Calculated properties

| Crystal | Symmetry | Functional | Longitudinal elastic wave velocity of the polycrystalline aggregate [km s⁻¹] | S-wave velocity VS of the polycrystalline aggregate [km s⁻¹] | ΘD (elastic) [K] |
|---|---|---|---|---|---|
| Ba2Ta2O7 | Cmcm | r2SCAN, from the elastic constants | 5.09 | 2.97 | 386 |